Computed values

1. Hf4Co7Ge6 (space group No. 229), arsenic-for-cobalt substitution (6-fold site), substitution level 1/14: HSE06 D(E) averaged from about 0.4 eV below to about 0.4 eV above EF 0.217 states/eV per atom, spin polarization near EF 8.49 %, total spin moment per cell 20.32 Bohr magnetons, max. atomic spin moment ms 1.724 Bohr magnetons
2. GeSi11C2 (space group No. 160), nitrogen-for-carbon substitution (site 1 of 2), substitution level 1/6: GFN1-xTB (tight binding) D(E) averaged from about 0.4 eV below to about 0.4 eV above EF 0.168 states/eV per atom
3. BaNb7O9 (space group P4/mmm), Cd substituting for Nb (site 3 of 3), 14.3% Cd: r²SCAN D(E) averaged from about 0.4 eV below to about 0.4 eV above EF 0.290 states/eV per atom
4. Ca2MgPd3As4 (space group No. 115), gold-for-palladium substitution (4-fold site), substitution level 1/12: HSE06 D(E) averaged from about 0.4 eV below to about 0.4 eV above EF 0.295 states/eV per atom
5. Pt2Te3 (space group No. 166), nickel-for-platinum substitution (next to 6 Te), substitution level 1/16: PBEsol D(E) averaged from about 0.4 eV below to about 0.4 eV above EF 0.350 states/eV per atom
6. Co3Pt5 (space group No. 123), palladium-for-platinum substitution (site 3 of 3), Pd doping level: 10%: PBEsol D(E) averaged from about 0.4 eV below to about 0.4 eV above EF 1.078 states/eV per atom, spin polarization near EF -46.02 %, total spin moment per cell 15.02 Bohr magnetons, max. atomic spin moment ms 1.998 Bohr magnetons
7. NbSi4C5 (space group No. 119), germanium-for-carbon substitution (site 2 of 3), substitution level 1/25: HSE06 D(E) averaged from about 0.4 eV below to about 0.4 eV above EF 0.227 states/eV per atom
8. Ca6Mg2N (space group Fm-3m), neutral N vacancy, 36-atom cell: HSE06 D(E) averaged from about 0.4 eV below to about 0.4 eV above EF 0.661 states/eV per atom
9. WPt6Cu (space group No. 123), nickel-for-copper substitution, substitution level 1/4: r2SCAN+rVV10 D(E) averaged from about 0.4 eV below to about 0.4 eV above EF 0.644 states/eV per atom, spin polarization near EF -6.56 %, total spin moment per cell 1.989 Bohr magnetons, max. atomic spin moment ms 1.167 Bohr magnetons
10. Sr6Sb3O2 (space group I4/mmm): PBEsol D(E) averaged from about 0.4 eV below to about 0.4 eV above EF 0.550 states/eV per atom, Hill shear modulus 21.23 GPa, Hill Young's modulus EH 54.71 GPa, C11 65.30 GPa, C12 38.80 GPa, C13 25.73 GPa
11. phi-AgIn2: LDA D(E) averaged from about 0.4 eV below to about 0.4 eV above EF 0.388 states/eV per atom
12. 4H(b)-tantalum(IV) selenide: optB88-vdW D(E) averaged from about 0.4 eV below to about 0.4 eV above EF 0.571 states/eV per atom
13. HfTa2Ge2 (space group P4/mbm): MS2 D(E) averaged from about 0.4 eV below to about 0.4 eV above EF 0.338 states/eV per atom
14. ScTiAg4 (space group P4/mmm), Pt substituting for Ag (next to 5 Ag, 4 Sc and 1 Ti), 1 in 16: HSE06 D(E) averaged from about 0.4 eV below to about 0.4 eV above EF 0.299 states/eV per atom, spin polarization near EF -1.98 %, total spin moment per cell 3.518 Bohr magnetons, max. atomic spin moment ms 1.127 Bohr magnetons
15. Ti4VAl2C3 (space group R3m): r2SCAN+D3(BJ)-ATM D(E) averaged from about 0.4 eV below to about 0.4 eV above EF 0.385 states/eV per atom
16. Ba2RuAlO6 (space group No. 225), neutral oxygen vacancy, calculated in a cell of 30 atoms: PBEsol (remark: not the ground state; doubtful: two programs disagree under PBEsol) D(E) averaged from about 0.4 eV below to about 0.4 eV above EF 0.300 states/eV per atom, spin polarization near EF -40.05 %, total spin moment per cell 8.997 Bohr magnetons, max. atomic spin moment ms 1.599 Bohr magnetons
17. TaMn4Ga (space group F-43m): LDA D(E) averaged from about 0.4 eV below to about 0.4 eV above EF 1.301 states/eV per atom, spin polarization near EF 17.34 %, max. atomic spin moment ms 0.490 Bohr magnetons
18. Sc4BBr3Cl2 (space group P-1), I substituting for Br (site 1 of 2), 1 in 9: LDA D(E) averaged from about 0.4 eV below to about 0.4 eV above EF 0.410 states/eV per atom
19. ScTiNi6 (space group No. 123): PBEsol D(E) averaged from about 0.4 eV below to about 0.4 eV above EF 0.802 states/eV per atom
20. thallium monotelluride (space group No. 15), zinc-for-thallium substitution, substitution level 1/16: HSE06 (remark: doubtful) D(E) averaged from about 0.4 eV below to about 0.4 eV above EF 0.135 states/eV per atom
21. Mo3VS4Se4 (space group No. 44), iron-for-molybdenum substitution (next to 4 S and 2 Se), substitution level 1/6: r2SCAN+rVV10 D(E) averaged from about 0.4 eV below to about 0.4 eV above EF 0.127 states/eV per atom
22. CaPd6Cu6 (space group No. 12): HSE06 D(E) averaged from about 0.4 eV below to about 0.4 eV above EF 0.210 states/eV per atom
23. Hf3Te (space group No. 1), neutral hafnium vacancy (next to 10 Hf and 3 Te), calculated in a cell of 32 atoms: HSE12s D(E) averaged from about 0.4 eV below to about 0.4 eV above EF 0.566 states/eV per atom
24. Fe17NiGa6 (space group No. 5): HSE06 D(E) averaged from about 0.4 eV below to about 0.4 eV above EF 0.373 states/eV per atom, spin polarization near EF -39.63 %, max. atomic spin moment ms 3.020 Bohr magnetons
25. Mg3Ir2CuIn3 (space group No. 189): r²SCAN D(E) averaged from about 0.4 eV below to about 0.4 eV above EF 0.386 states/eV per atom
26. Rh4PtAl5 (space group P4/mmm), neutral Rh vacancy (site 1 of 2), 40-atom cell: BLYP D(E) averaged from about 0.4 eV below to about 0.4 eV above EF 0.332 states/eV per atom
27. ZrTiCu (space group No. 129): HSE06 D(E) averaged from about 0.4 eV below to about 0.4 eV above EF 0.566 states/eV per atom, Hill shear modulus 48.58 GPa, Hill Young's modulus EH 128.0 GPa, C11 154.8 GPa, C12 107.2 GPa, C13 77.26 GPa
28. Sc5Se4 (space group I4/m), neutral Se vacancy, 27-atom cell: TM D(E) averaged from about 0.4 eV below to about 0.4 eV above EF 0.898 states/eV per atom
29. Hf3CN2 (space group No. 123), neutral nitrogen vacancy (site 3 of 3), calculated in a cell of 48 atoms: r²SCAN D(E) averaged from about 0.4 eV below to about 0.4 eV above EF 0.231 states/eV per atom
30. LiUFe4P4 (space group Cmmm), S substituting for P (site 1 of 2), 25% S: TM D(E) averaged from about 0.4 eV below to about 0.4 eV above EF 0.818 states/eV per atom
31. Ta2AuAl (space group No. 123), indium-for-aluminum substitution, substitution level 1/8: PBEsol D(E) averaged from about 0.4 eV below to about 0.4 eV above EF 0.578 states/eV per atom
32. CePtIn (space group No. 189): r²SCAN (remark: doubtful: the average over energy may be far from the value at the Fermi level itself, and can even change the other way) D(E) averaged from about 0.4 eV below to about 0.4 eV above EF 3.322 states/eV per atom